{"formula": "pristine (111) facet of Rh", "case": "ordered monolayer of the phosphonic acid C12H24F3O3P (R-PO(OH)2 → RPO3H* + ½ H2, R = 12,12,12-trifluorododecyl), coverage 4.02 molecules nm⁻², 1 per surface cell", "xc": "optB88-vdW on rev-vdW-DF2 geometries", "remark": "this kind of calculation missed its lab check; such changes were mostly too negative; noisy by about 0.05 eV", "work function change upon coating [eV]": -0.66}
{"formula": "beta-gallium oxide", "case": "Ga-site Li complexed with Ga-site Fe, charge +1, spin 3, on the Ga site with 4 O at a mean 1.84 Å and the Ga site with 6 O at a mean 2.00 Å, about C1 symmetry, nucleus: Fe with 6 O at 1.71 to 2.13 Å, part of the defect and with the most spin", "xc": "PBEsol on HSE06 geometries", "remark": "transition-metal guests' couplings missed their lab check; not a gapped ground state in this method; the orbital term is left out, and may be large", "A_iso(⁵⁷Fe) [MHz]": -9.65, "anisotropic ⁵⁷Fe hyperfine coupling constant b (A∥ = a + 2b) [MHz]": -2.90}
{"formula": "non-crystalline TeO2", "case": "reaction Te-O + H2O → Te-OH + H-O of one molecule with one Te-O bond, one site picked for a low-lying product, d(Te–O) = 1.88 Å, ∠Te–O–Te = 129°, attacked Te bound to 3 O, leaving O to 2 Te", "xc": "rev-vdW-DF2 on r2SCAN+rVV10 geometries", "remark": "the same calculation in r2SCAN+rVV10 missed its lab check on reaction energies; a learned potential made the glass; the molecule splits at another bond first; the attacked bond doesn't fully break", "ΔE_r with respect to the isolated gas molecule and the empty glass host (exothermic if < 0) [eV]": -0.47}
{"formula": "wurtzite gallium nitride", "case": "Ga-site Zn complexed with N-site S, most stable geometry for each charge state", "xc": "DD-r2SCAN", "remark": "not checked against measurements", "V_rel (q = 0) [Å³]": 13.1, "strain derivative of the formation energy in charge state 0 under tensile biaxial strain in the (001) plane [meV/%]": -248, "strain derivative of the defect formation energy for uniaxial stress along [100] (tensile strain positive), charge state 0, minimum over defect orientations [meV/%]": -89, "maximum ∂E_form/∂ε over orientations, uniaxial tension along [100] with lateral relaxation, charge state 0 [meV/%]": -81}
{"formula": "amorphous In-Ga oxide (In:Ga = 2:1)", "case": "O atom (bonded to 3 In; 3.31 Å from the defect) at an O vacancy (charge +2; the missing O was bonded to 1 In and 2 Ga; nearest metals Ga at 2.6 Å, In at 2.7 Å, In at 2.9 Å, Ga at 2.9 Å and Ga at 3.5 Å)", "xc": "HSE06 on r2SCAN geometries", "remark": "such values missed their lab check; a learned potential made the glass; includes a lasting rearrangement of the glass", "¹⁷O quadrupolar coupling constant C_Q [MHz]": 5.48}
{"formula": "reaction Ru(acac)3* → Ru(CH3C(O)CC(CH3)O)(acac)2* + H* on Al-terminated RuAl(100) precovered with 22.3 Ru per nm²", "case": "1.61 nm² cell, acac: acetylacetonate", "xc": "r2SCAN+rVV10//rev-vdW-DF2", "remark": "the same calculation in rev-vdW-DF2 missed its lab check on clean surfaces' barriers; may include the slab's own magnetism; the search may have missed a lower arrangement of the layer; it binds differently on the clean surface", "coverage-induced shift of the transition-state energy from its clean-surface value, both relative to the gas phase [eV]": -5.22}
{"formula": "reaction HfCpN* + H* → HfN* + CpH* on Hf/N-terminated HfN(100)", "xc": "harmonic transition-state theory on optB88-vdW//rev-vdW-DF2", "remark": "the same calculation in rev-vdW-DF2 missed its lab check on barriers; the saddle is only one stage's, and another may be higher; DFT didn't follow the whole path", "log10 of the forward rate constant in site⁻¹ s⁻¹ at 200 °C and unit coverages": -10.4, "log10 of the forward rate constant in site⁻¹ s⁻¹ at 300 °C and unit coverages": -6.4, "log10 of the forward rate constant in site⁻¹ s⁻¹ at 400 °C and unit coverages": -3.6, "log10 of the reverse reaction rate per site in s⁻¹ at unit coverages and 300 °C": 4.8}
{"formula": "Zn at the coincidence interface of Rh(111) with N-terminated WC-type TaN(0001)", "case": "substituting for Rh 0.8 Å from the interface plane, one solute atom per 1.00 nm², matched at 16:13 surface cells, rotated by 13.9°, TaN strained by 1.5% and 1.5%", "xc": "r²SCAN", "remark": "not checked against measurements; an idealized interface, with no sites tried inside the TaN", "solute binding energy relative to a substitutional site in bulk Rh, negative if bound [eV]": -0.26}
{"formula": "amorphous InZnO_x (In/Zn = 1/3)", "case": "Zn atom (neighbours O at 1.90, 2.01 and 2.05 Å; H at 1.62 Å; nearest metal Zn at 2.97 Å; 1.62 Å from the defect) at an O vacancy holding one H (charge -1; as H on metal; the missing O was bonded to 2 In and 1 Zn; nearest metals Zn at 1.9 Å, In at 2.1 Å, In at 2.2 Å, Zn at 2.6 Å and Zn at 2.9 Å)", "xc": "r²SCAN", "remark": "such values missed their lab check; a learned potential made the glass; it may ionize in a larger cell; metals trap two of the electrons, and in HSE06 such forms are almost never as stable as charge +1", "⁶⁷Zn quadrupolar coupling constant C_Q [MHz]": -23.9, "asymmetry parameter of the nuclear quadrupole interaction": 0.14}
{"formula": "Ti5Si3(0001) slab with one Ga atom substituted at the Ti site 0.2 Å below its Si/Ti-terminated surface", "xc": "rev-vdW-DF2", "remark": "this method missed its lab check on pure metals", "ΔE_sub (Ga from GaH3(g) − 3/2 H2(g), Ti to Ti(s)) [eV]": -1.33, "segregation energy ΔE_seg referenced to a like site 5.1 Å beneath the surface (negative values favour this site) [eV]": -1.58}
{"formula": "amorphous 1:3:6 indium-gallium-zinc oxide", "case": "O atom (neighbours Ga at 1.83 Å (which has 4 O), Zn at 1.90 Å (4 O), Zn at 2.08 Å (4 O); 2.6 Å from the defect) at an O vacancy with one H 2.5 Å away (charge -1; as H on metal; the missing O was bonded to 1 Ga and 2 Zn; the metals nearest to the vacant site are Zn at 1.3 Å, Ga at 1.7 Å, Ga at 2.8 Å, Zn at 2.9 Å and Zn at 3.4 Å)", "xc": "HSE06 on r2SCAN geometries", "remark": "such values missed their lab check; a learned potential made the glass; metals trap two of the electrons, and in HSE06 such forms are almost never as stable as charge +1", "¹⁷O quadrupolar coupling constant C_Q [MHz]": 4.56, "asymmetry parameter of the nuclear quadrupole interaction": 0.13}
{"formula": "6-cation-layer free-standing (0001) slab of hexagonal wurtzite ZnO (P63mc)", "case": "2×2 cell, adsorbates: NH2⁻ (positive face) and H⁺ (negative face), coverage 4 per 36 Å² on each face", "xc": "r2SCAN+rVV10", "remark": "not checked against measurements", "avg. cation Bader charge, cation layer no. 1 from positive polar face [e]": 1.18, "avg. cation Bader charge, cation layer no. 2 from positive polar face [e]": 1.25, "avg. cation Bader charge, cation layer no. 3 from positive polar face [e]": 1.27, "avg. cation Bader charge, cation layer no. 4 from positive polar face [e]": 1.27, "avg. cation Bader charge, cation layer no. 5 from positive polar face [e]": 1.27, "avg. cation Bader charge, cation layer no. 6 from positive polar face [e]": 0.97}
{"formula": "ZrSiO4 (zirconium silicate)", "sg": "No. 141", "case": "Si-site Pb", "xc": "DD-RSH-CAM", "remark": "spin-orbit coupling matters here, and is left out", "transition level (2-/0) above E_v [eV]": 5.29, "transition level (2-/0) below E_c [eV]": 2.71}
{"formula": "elementary step CH3NH2* + * → CH3NH* + H* on NiAl(100) with Al termination", "xc": "harmonic transition-state theory on RPBE//rev-vdW-DF2", "log10 k_fwd (s⁻¹) at 200 °C": 5.5, "log10 k_fwd (s⁻¹) at 300 °C": 6.9, "log10 k_fwd (s⁻¹) at 400 °C": 7.8, "log10 of the reverse reaction rate per site in s⁻¹ at unit coverages and 300 °C": -0.6, "log10 γ at 300 °C, γ = reaction probability per gas-surface collision": -2.3}
{"formula": "OH-terminated amorphous HfO2 (6.7 OH nm⁻²)", "case": "O atom (in C4H13HfN2O; bonded to H and Hf; accepting 2 H bonds from O) of the adsorbed product of the step O-Hf(NMe2)3* + H2O → O-Hf(NMe2)2(OH)* + HNMe2 (earlier: Hf(NMe2)4 binds at O-H and loses NMe2 as HNMe2), surface coverage 0.84 nm⁻²", "xc": "r2SCAN ΔSCF on r2SCAN+rVV10 geometries", "remark": "not checked against measurements; one small patch, and a learned potential made the glass; the product may have lower forms", "O 1s binding energy shift relative to O bonded to 2 H in gas-phase H2O [eV]": -3.86, "initial-state component of the O 1s binding energy shift with respect to O coordinated by 2 H atoms in gaseous H2O [eV]": -0.75, "final-state component ΔE_final of the O 1s shift from O bonded to 2 H in H2O gas [eV]": -3.11}
{"formula": "MoN (molybdenum mononitride)", "sg": "No. 62", "case": "O interstitial, ground-state site, kick-out geometry with O on the N site, O neighbors: 6 Mo and 4 N, matrix N shifted off-lattice", "xc": "r²SCAN", "q_Bader(O) [e]": -1.28, "O Bader volume [Å³]": 9.8}
{"formula": "amorphous 2:3:1 indium-gallium-zinc oxide", "case": "H atom (neighbours Ga at 1.67 Å (which has 4 O); nearest O at 2.43 and 2.56 Å) at an O vacancy holding one H (charge 0; as H on metal; the missing O was bonded to 1 In, 2 Ga and 1 Zn; nearest metals Ga at 1.9 Å, Zn at 2.1 Å, Ga at 2.5 Å, In at 2.7 Å and Ga at 3.3 Å)", "xc": "HSE06 on r2SCAN geometries", "remark": "not checked against measurements; a learned potential made the glass; it may ionize in a larger cell; this form is never the stable one in HSE06", "Fermi contact term of the ¹H hyperfine interaction [MHz]": 21.6, "smallest-magnitude principal value of the ¹H hyperfine tensor [MHz]": 18.4, "principal hyperfine parameter A_ii of ¹H (second largest in magnitude) [MHz]": 18.9, "¹H A-tensor principal value (largest by absolute value) [MHz]": 27.6}
{"formula": "the reaction RhCl(CO)2* → Rh(CO)2* + Cl* on Si-terminated MnP-type RhSi(011) (axes b < a < c) precovered with 12.6 H per nm²", "case": "1.58 nm² cell", "xc": "r2SCAN+rVV10//rev-vdW-DF2", "remark": "the same calculation in rev-vdW-DF2 missed its lab check on clean surfaces' barriers; the layer rearranges into a higher form than its reference, and a lower one may exist; it may split as it lands", "transition-state energy relative to the adsorbed reactant [eV]": 0.53}
{"formula": "zinc-blende gallium arsenide", "sg": "No. 216", "case": "Fe interstitial, charge +1, spin 3/2, about C3v symmetry, nucleus: Ga with 4 As at 2.41 to 2.53 Å and 1 Fe at 2.56 Å, 2.56 Å from the atom with the most spin, mean of 3 alike", "xc": "DD-PBE0 on HSE06 geometries", "Voronoi spin population of the atom [electrons]": -0.002}
{"formula": "the gas-phase ligand exchange Rh(hfac)(CO)2 + Zn(C2H5)2 → Rh(C2H5)(CO)2 + Zn(C2H5)(hfac)", "case": "hfac: hexafluoroacetylacetonate", "xc": "PW6B95-D3(BJ)//ωB97X-D3(BJ)", "remark": "not checked against measurements", "ΔH‡(298 K) relative to separated reactants on the singlet surface [kJ mol⁻¹]": 13.5}
{"formula": "clean a-Al2O3 surface", "case": "etch step CHF3(g) → CF2 (near the surface, with no covalent bond to it) + F (on 1 Al) + H (on 1 O) (CHF3 breaking its C-F bond), simulation cell of 1.11 nm²", "xc": "RPBE//r2SCAN+rVV10", "remark": "not checked against measurements; one patch of a glass that a learned potential made", "adsorption energy E_ads before reaction (negative = exothermic) [eV]": -0.11, "reaction energy from separated reactants to product [eV]": 0.00}
{"formula": "an extra Pb atom in organosilicate glass (SiCOH) with CH2 as a quarter of its bridges", "case": "charge +2, Fermi level at mid-gap, mean over cells' lowest sites", "xc": "r2SCAN+rVV10 on r2SCAN geometries", "remark": "not checked against measurements; the glass is a bond-switching model", "E_sol (ref. bulk Pb) [eV]": 3.24, "solution energy with a gas-phase Pb atom as reference [eV]": 0.14}
{"formula": "anatase (titanium dioxide)", "case": "Ti vacancy, spin state with total moment 0 μB for defect charge -2 and 1 μB for defect charge -3, metastable form of the defect at charge -2", "xc": "HISS", "remark": "one charge is never the lowest (negative U)", "total mass-weighted distortion ΔQ (-2/-3) [amu^½ Å]": 5.26, "max. atomic displacement, -2/-3 [Å]": 1.10}
{"formula": "atomic Cl on a single PtSe2 sheet (1T polytype, isolated adatom)", "xc": "HSE06//r2SCAN+rVV10", "remark": "the same calculation in r2SCAN+rVV10 missed its lab check on barriers", "lowest hopping diffusion barrier [eV]": 0.441}
{"formula": "NbC (niobium carbide)", "sg": "No. 225", "case": "Au diffusion via vacancies, substitutional on the C site, paired with V_C", "xc": "PBEsol on r2SCAN geometries", "remark": "not checked against measurements; the ideal crystal is unstable in this method; activation energies built on it missed their lab check", "3D migration barrier [eV]": 3.30, "highest transition-state energy among the impurity hops, referenced to the ground-state impurity–vacancy complex [eV]": 3.14}
{"formula": "transfer of CH3 from the Al(Me-amd)(CH3) adsorbate onto the Cu(111) surface, leaving Al(Me-amd)*", "case": "Me-amd: N,N'-dimethylacetamidinate", "xc": "optB88-vdW//rev-vdW-DF2", "remark": "the same calculation in rev-vdW-DF2 missed its lab check", "transition-state energy relative to the adsorbed reactant [eV]": 0.98}
{"formula": "AlGa3P4", "sg": "No. 215", "case": "Ar interstitial, alloy with an ordered atomic arrangement", "xc": "DD-RSH-CAM", "remark": "the carriers may be the host's own; a lower state may be missing; this method missed its lab check", "highest stable charge q [e]": 2, "lowest stable net charge [e]": 0.00}
{"formula": "Sn monomer at a close-packed step on Mo(110)", "xc": "r2SCAN+rVV10", "remark": "this method missed its lab check on barriers; the slab's magnetism may be an artefact", "upper-terrace diffusion barrier (hopping) [eV]": 0.464, "diffusion barrier for hopping along the lower step edge [eV]": 0.413, "E_a for step descent by hopping (initial state at the upper step edge) [eV]": 0.865, "ES barrier for descent by hopping, E_saddle(step) − E_saddle(terrace) [eV]": 0.655, "E_a for step descent by exchange (initial state at the upper step edge) [eV]": 1.043, "additional step-edge barrier for exchange descent, taken as descent saddle energy minus terrace saddle energy [eV]": 0.833}
{"formula": "ZrSi (zirconium monosilicide)", "sg": "No. 63", "case": "one added atom of zirconium, Si-site kick-out, with the displaced Si kept in the cell", "xc": "r²SCAN", "Ω_rel (supercell size: 192 sites) [Å³]": 34.5, "distance from the point-defect atom to the closest silicon atom [Å]": 2.49, "Bader net charge of the zirconium atom forming the defect [e]": 0.65}
{"formula": "w-aluminum nitride", "case": "Al-site Ge complexed with Al-site Ge, charge state +1, total spin 1/2, point group approx. Cs", "xc": "PBEsol on HSE06 geometries", "remark": "this charge is never the stable one", "N↑ − N↓ summed over all Al atoms [electrons]": 0.14, "N↑ − N↓ summed over all Ge atoms [electrons]": 0.28, "N↑ − N↓ summed over all N atoms [electrons]": 0.58}
{"formula": "bare Pt(111)", "case": "ordered monolayer of the phosphonic acid C12H11O3P (R-PO(OH)2 → RPO3H* + ½ H2, R = biphenyl-4-yl), 5 molecules per nm², 2 per cell", "xc": "BEEF-vdW on rev-vdW-DF2 geometries", "remark": "not checked against measurements", "work function of the surface without the monolayer [eV]": 5.91}
{"formula": "reactant complex of the gas-phase reaction Ru(dmbd)(CO)2 + Si(CH3)(OSiH3)3 → Ru(Si(OSiH3)3)(dmbd)(CH3)(CO)2", "case": "singlet; second reactant: a molecular model of a methyl; surface modeled: a low-k organosilicate; dmbd: 2,3-dimethylbutadiene", "xc": "ωB97X-D3(BJ)", "silicon–carbon distance for the bond that the reaction cleaves [Å]": 1.84, "Si–C Mayer BO (bond cleaved in the reaction)": 1.24, "d(Ru–Si) for the bond formed by the reaction [Å]": 4.34, "Mayer bond order for the ruthenium–silicon bond established in the course of the reaction": 0.00, "d(Ru–C) for the bond formed by the reaction [Å]": 5.38, "Mayer bond order for the ruthenium–carbon bond established in the course of the reaction": 0.00}